Computed values

UNBr [I4/mmm] | r2SCAN+rVV10 | layer exfoliation energy 20.1 meV/Å²
HfCoH6 [F-43m] | r²SCAN | formation enthalpy -0.25 eV atom⁻¹
AgAlP2Se6 [P-31c], gap: G0W0, wavelength: 475, thickness: 500 | r2SCAN+rVV10 with independent particles and G0W0's gap, where absorption reaches 1 per μm (remark: by direct transitions alone, 0.55 eV above the indirect gap) | absorption onset (α = 1 μm⁻¹) 2.81 eV
wülfingite (Zn(OH)2) | r2SCAN+rVV10 | magnetic moment per atom 0.00 μB per atom
CsRbF4 [I4_1/amd] | PBE0 | magnetic moment per atom 0.00 μB per atom
Na2CdS2 [Ibam] | HSE | calculated Eg 2.74 eV
Na2BiSb [P4/mmm] | r2SCAN+rVV10 | formation enthalpy -0.40 eV atom⁻¹
PbF3 [R-3] | r2SCAN+rVV10 | mass density 8.14 g/cm^3 | cohesive energy 3.77 eV atom⁻¹